Task: estimate the HSE06 result for CuHf3O24V8 [P-1] (remark: the magnetic order is undecided).
Answer: site magnetic moment (max.) 0.75 Bohr magnetons, magnetization 0.12 T and ferromagnetic stabilization energy relative to the lowest competing magnetic order -9 meV per magnetic atom

Q: What does r2SCAN+U give for Fe2MoO12W2 [P2_1/c] (remark: the magnetic order is undecided)?
A: The site magnetic moment (max.) is 4.04 Bohr magnetons, the magnetization is 0.00 T and the ferromagnetic stabilization energy relative to the lowest competing magnetic order is -5 meV per magnetic atom.

Task: estimate the r2SCAN result for CePd6Rh [P4/mmm] (remark: the magnetic order is undecided).
Answer: site magnetic moment (max.) 0.35 Bohr magnetons, magnetization 0.09 T, Fermi-level spin polarization magnitude 39 % and ferromagnetic stabilization energy relative to the lowest competing magnetic order 0.0 meV per magnetic atom

Task: estimate the r2SCAN result for CrN2Re2 [Pbcm].
Answer: site magnetic moment (max.) 2.36 Bohr magnetons, magnetization 0.00 T, Fermi-level spin polarization magnitude 0.00 % and ferromagnetic stabilization energy relative to the lowest competing magnetic order -308 meV per magnetic atom

Task: estimate the r2SCAN result for AlMgO4V [P4_122] (remark: the magnetic order is undecided).
Answer: site magnetic moment (max.) 1.52 Bohr magnetons, magnetization 0.00 T and ferromagnetic stabilization energy relative to the lowest competing magnetic order -1 meV per magnetic atom

Q: What does r2SCAN give for Mo2N8Re4V3 [P31m]?
A: The site magnetic moment (max.) is 0.10 Bohr magnetons, the magnetization is 0.02 T and the Fermi-level spin polarization magnitude is 6 %.

Q: What does r2SCAN give for Al7CrO12 [R-3]?
A: The site magnetic moment (max.) is 2.39 Bohr magnetons, the magnetization is 0.00 T and the ferromagnetic stabilization energy relative to the lowest competing magnetic order is -2 meV per magnetic atom.

Task: estimate the HSE06 result for Al7InMn3SrTe16 [P1] (remark: the magnetic order is undecided).
Answer: site magnetic moment (max.) 4.54 Bohr magnetons, magnetization 0.06 T and ferromagnetic stabilization energy relative to the lowest competing magnetic order -2 meV per magnetic atom

Task: estimate the r2SCAN result for AlFe3Si2 [P4/mmm] (remark: the magnetic order is undecided).
Answer: site magnetic moment (max.) 2.56 Bohr magnetons, magnetization 0.22 T, Fermi-level spin polarization magnitude 16 % and ferromagnetic stabilization energy relative to the lowest competing magnetic order -0.7 meV per magnetic atom

Task: estimate the r2SCAN result for Cu3K4NiS5 [Pm] (remark: the magnetic order is undecided).
Answer: site magnetic moment (max.) 0.51 Bohr magnetons, magnetization 0.03 T, Fermi-level spin polarization magnitude 82 % and ferromagnetic stabilization energy relative to the lowest competing magnetic order 0.0 meV per magnetic atom

Q: What does r2SCAN give for Nb13O33 [C2]?
A: The site magnetic moment (max.) is 0.11 Bohr magnetons, the magnetization is 0.02 T, the Fermi-level spin polarization magnitude is 61 % and the ferromagnetic stabilization energy relative to the lowest competing magnetic order is 4 meV per magnetic atom.

Task: estimate the r2SCANh result for CuO3Pd [Cmmm].
Answer: site magnetic moment (max.) 0.73 Bohr magnetons, magnetization 0.00 T and ferromagnetic stabilization energy relative to the lowest competing magnetic order -14 meV per magnetic atom